bcc-Mo Σ5 (001) twist grain boundary containing Ta, 1.01 solute atoms per nm²; r²SCAN (remark: this method missed its lab check); minimum segregation energy over all sites, relative to the most stable bulk Mo site (negative if bound) -0.06 eV